YRuP [Pnma] | r²SCAN | volume-specific absorption cross-section σ_abs/V of a small sphere in H₂O (400–700 nm): 13 μm²/μm³ | volume-specific absorption cross-section σ_abs/V of a small sphere in H₂O (700–1350 nm): 5.3 μm²/μm³
ScTaPt2 [Amm2] | r²SCAN | volume-specific absorption cross-section σ_abs/V of a small sphere in H₂O (400–700 nm): 14 μm²/μm³ | volume-specific absorption cross-section σ_abs/V of a small sphere in H₂O (700–1350 nm): 4.2 μm²/μm³
LiAg5Br8 [I-4] | r2SCAN+rVV10 | volume-specific absorption cross-section σ_abs/V of a small sphere in H₂O (400–700 nm): 4.4 μm²/μm³ | volume-specific absorption cross-section σ_abs/V of a small sphere in H₂O (700–1350 nm): 22 μm²/μm³
In₂Pt₂Zn [P3̄m1] | r²SCAN | volume-specific absorption cross-section σ_abs/V of a small sphere in H₂O (400–700 nm): 17 μm²/μm³ | volume-specific absorption cross-section σ_abs/V of a small sphere in H₂O (700–1350 nm): 8.1 μm²/μm³